DFT results

| Compound | Space group | Case | Method | Computed Kane energy of the transition across the least direct gap [eV] |
|---|---|---|---|---|
| xenotime YPO<sub>4</sub> | I4<sub>1</sub>/amd | gap: HSE06, wavelength: 589, thickness: 500 | r2SCAN | 0.58 |
| wolframite-type MgWO4 | P2/c | gap: HSE06, wavelength: 589, thickness: 500 | r2SCAN+U | 1.18 |
| alpha-LiAlO<sub>2</sub> | R-3m | gap: G0W0, wavelength: 150, thickness: 500 | r2SCAN | 9.58 |
| Li4P2O7 | P-1 | gap: G0W0, wavelength: 150, thickness: 500 | r2SCAN | 0.05 |
| CsSnSbTe<sub>3</sub> | P2<sub>1</sub>/m | gap: G0W0, wavelength: 589, thickness: 500 | r2SCAN+rVV10 | 0.94 |
| Cs<sub>2</sub>Hg<sub>3</sub>I<sub>8</sub> | Cm | gap: HSE06, wavelength: 589, thickness: 500 | r2SCAN | 1.51 |
| Nowotny–Juza LiZnP | - | gap: HSE06, wavelength: 589, thickness: 500 | r2SCAN | 12.11 |
| La<sub>2</sub>O<sub>2</sub>Te | I4/mmm | gap: HSE06, wavelength: 589, thickness: 500 | r2SCAN | 1.65 |